Computed values

monoclinic Zr3Sn2Se8 (C2/m, No. 12) was studied in r²SCAN+rVV10, where its avg. Bader charge (Zr) equals 2.02 e, its avg. Bader charge (Sn) equals 1.07 e and its avg. Bader charge (Se) equals -1.02 e.
cubic Cs2CaCdCl6 (Fm-3m, No. 225) was studied in r²SCAN+rVV10, where its avg. Bader charge (Cs) equals 0.88 e, its avg. Bader charge (Ca) equals 1.58 e, its avg. Bader charge (Cd) equals 1.25 e and its avg. Bader charge (Cl) equals -0.77 e.
Within r2SCAN meta-GGA, orthorhombic SrCu2In5 (Immm, No. 71) is found to have an avg. Bader charge (Sr) of 1.40 e, an avg. Bader charge (Cu) of -0.49 e and an avg. Bader charge (In) of -0.08 e.
Within r2SCAN meta-GGA, La2Ag7Al3 (P2/m) is found to have an avg. Bader charge (La) of 1.54 e, an avg. Bader charge (Ag) of -0.72 e and an avg. Bader charge (Al) of 0.66 e.
Within r2SCAN meta-GGA, monoclinic Na2Mo3Te3O16 (C2, No. 5) is found to have an avg. Bader charge (Na) of 0.91 e, an avg. Bader charge (Mo) of 2.81 e, an avg. Bader charge (Te) of 2.47 e and an avg. Bader charge (O) of -1.10 e.
Within r²SCAN+rVV10, monoclinic BaAl2Cl8 (P2/c, No. 13) is found to have an avg. Bader charge (Ba) of 1.64 e, an avg. Bader charge (Al) of 2.46 e and an avg. Bader charge (Cl) of -0.82 e.
monoclinic KReBr6 (C2/c, No. 15) was studied in r²SCAN+rVV10, where its avg. Bader charge (K) equals 0.85 e, its avg. Bader charge (Re) equals 1.57 e and its avg. Bader charge (Br) equals -0.40 e.
orthorhombic YGa6Al5 (Cmmm, No. 65) was studied in r2SCAN meta-GGA, where its avg. Bader charge (Y) equals 1.47 e, its avg. Bader charge (Ga) equals -0.58 e and its avg. Bader charge (Al) equals 0.40 e.
Within r²SCAN+rVV10, orthorhombic K2HgI3Br (Ama2, No. 40) is found to have an avg. Bader charge (K) of 0.84 e, an avg. Bader charge (Hg) of 0.48 e, an avg. Bader charge (I) of -0.50 e and an avg. Bader charge (Br) of -0.65 e.
Within r2SCAN meta-GGA, Ag6S2F3 (P-1) is found to have an avg. Bader charge (Ag) of 0.59 e, an avg. Bader charge (S) of -0.62 e and an avg. Bader charge (F) of -0.76 e.
Within r2SCAN meta-GGA, monoclinic TiP2O7 (P21/c, No. 14) is found to have an avg. Bader charge (Ti) of 2.50 e, an avg. Bader charge (P) of 3.91 e and an avg. Bader charge (O) of -1.47 e.
Ba3Y2O5Br2 (I4/mmm) was studied in r2SCAN meta-GGA, where its avg. Bader charge (Ba) equals 1.55 e, its avg. Bader charge (Y) equals 2.15 e, its avg. Bader charge (O) equals -1.47 e and its avg. Bader charge (Br) equals -0.80 e.
trigonal Y4C (P-3m1, No. 164) was studied in r2SCAN meta-GGA, where its avg. Bader charge (Y) equals 0.66 e and its avg. Bader charge (C) equals -2.37 e.
Within r²SCAN+rVV10, monoclinic Ru2Te3Se (Pm, No. 6) is found to have an avg. Bader charge (Ru) of 0.08 e, an avg. Bader charge (Te) of 0.06 e and an avg. Bader charge (Se) of -0.34 e.
Within r2SCAN meta-GGA, orthorhombic Ca3Pd2Zn (Pnma, No. 62) is found to have an avg. Bader charge (Ca) of 1.32 e, an avg. Bader charge (Pd) of -1.78 e and an avg. Bader charge (Zn) of -0.40 e.
Within r2SCAN meta-GGA, NbMn4Ga (F-43m) is found to have an avg. Bader charge (Nb) of 0.83 e, an avg. Bader charge (Mn) of -0.17 e and an avg. Bader charge (Ga) of -0.14 e.
Within r2SCAN meta-GGA, tetragonal Ag3Cl2F (I4/mmm, No. 139) is found to have an avg. Bader charge (Ag) of 0.66 e, an avg. Bader charge (Cl) of -0.59 e and an avg. Bader charge (F) of -0.78 e.
Within r2SCAN meta-GGA, Tb2Ir3Ge5 (Ibam) is found to have an avg. Bader charge (Tb) of 1.68 e, an avg. Bader charge (Ir) of -1.22 e and an avg. Bader charge (Ge) of 0.06 e.
Within r²SCAN+rVV10, monoclinic K3Sm2SbTe6 (C2/m, No. 12) is found to have an avg. Bader charge (K) of 0.79 e, an avg. Bader charge (Sm) of 1.77 e, an avg. Bader charge (Sb) of 0.77 e and an avg. Bader charge (Te) of -1.11 e.
monoclinic (PCl6)(P5N4Cl12) (P21/m, No. 11) was studied in r²SCAN+rVV10, where its avg. Bader charge (P) equals 3.07 e, its avg. Bader charge (N) equals -2.13 e and its avg. Bader charge (Cl) equals -0.55 e.
Within r²SCAN+U, monoclinic Na2SrPuBr8 (P2/m, No. 10) is found to have an avg. Bader charge (Na) of 0.89 e, an avg. Bader charge (Sr) of 1.61 e, an avg. Bader charge (Pu) of 2.13 e and an avg. Bader charge (Br) of -0.69 e.
tetragonal RbK2PdF5 (P4/mbm, No. 127) was studied in r2SCAN meta-GGA, where its avg. Bader charge (Rb) equals 0.90 e, its avg. Bader charge (K) equals 0.89 e, its avg. Bader charge (Pd) equals 1.04 e and its avg. Bader charge (F) equals -0.74 e.
Within r²SCAN+U+rVV10, monoclinic Fr6Co2O5 (Cm, No. 8) is found to have an avg. Bader charge (Fr) of 0.79 e, an avg. Bader charge (Co) of 1.04 e and an avg. Bader charge (O) of -1.36 e.
Within r2SCAN meta-GGA, monoclinic ZrP2O7 (P21/c, No. 14) is found to have an avg. Bader charge (Zr) of 2.85 e, an avg. Bader charge (P) of 3.92 e and an avg. Bader charge (O) of -1.53 e.